DFT results

| Compound | Symmetry | System | expt. | Theory | Remark | Result |
|---|---|---|---|---|---|---|
| wurtzite GaAs(21-30) slab | - | top layer GaAs, then GaAs, from the bulk band edges | GaAs (zincblende, F-43m): electron affinity = 4.05 eV (298 K) | r2SCAN | - | electron affinity (EA) 4.02 eV |
| orthorhombic LaTiO3 | Pnma | O migration by the vacancy mechanism, charge: -2, path: the easiest that leads in all three directions | - | r²SCAN+U on a learned potential's paths | - | E_m (3D) 1.38 eV |
| CaGeSiO5 | C2/c | Al on Si's site, in the growth that favours it most | - | r²SCAN with HSE06 band edges | further charges may be stable | energy of formation for net charge +1 with the electron chemical potential at the VBM 2.31 eV; energy of formation for net charge 0 with the electron chemical potential at the VBM 2.06 eV; energy of formation for net charge -1 with the electron chemical potential at the VBM 3.48 eV |
| KLaS2 | R-3m, No. 166 | point defect V_{La} | - | r²SCAN+rVV10 with HSE06 band edges | further charges may be stable | emission FWHM at 300 K for electron capture in charge state -2 0.44 eV |